DFT results

r2SCAN-D4//ωB97X-D3(BJ) predicts that the oxidative addition Pt(CH2CHCH2)2(g) + CH3CH2I(g) → Pt(CH2CHCH2)2(C2H5)I(g) (remark: the same calculation in ωB97M-V missed its lab check on transition metals' reaction enthalpies) has a H(products) − H(reactants) at 298 K of -21.8 kJ/mol.
ωB97M-V//ωB97X-D3(BJ) predicts that the homogeneous gas-phase addition reaction Nb((CH3)3CN)(N(CH3)2)3 + BH3 → NbH(BH2NC(CH3)3)(N(CH3)2)3 (remark: not checked against measurements; a species has a lower, rearranged form) has a H(products) − H(reactants) at 298 K of -117.9 kJ/mol, a ΔG_r at 1 bar and 100 °C of -52.8 kJ/mol, a ΔG_r at 1 bar and 200 °C of -35.8 kJ/mol, a ΔG_r at 1 bar and 300 °C of -19.0 kJ/mol and a ΔG_r at 1 bar and 400 °C of -2.4 kJ/mol.
r2SCAN-D4//ωB97X-D3(BJ) predicts that the gas-phase ligand exchange WH2(O)F2 + AlH3 → WH3(O)F + AlH2F (remark: not checked against measurements) has a H(products) − H(reactants) at 298 K of -86.7 kJ/mol.
PW6B95-D3(BJ)//ωB97X-D3(BJ) gives the gas-phase abstraction Rh(C2H4)2(acac) + O → Rh(CH3C(O)CHC(CH2)O)(C2H4)2 + OH (acac: acetylacetonate) (remark: the same calculation in ωB97M-V missed its lab check on transition metals' reaction enthalpies) a H(products) − H(reactants) at 298 K of -38.4 kJ/mol.